We ran rev-vdW-DF2//r²SCAN+rVV10 on the reaction PhCOOH → C7H5O2* + H* (by O-H scission; PhCOOH = benzoic acid) on bare W(110) slab (supercell area of 1.13 nm²) (remark: not checked against measurements) and found that its ΔE_rxn (separated reactants → adsorbed products, surface annealed) is -5.00 eV.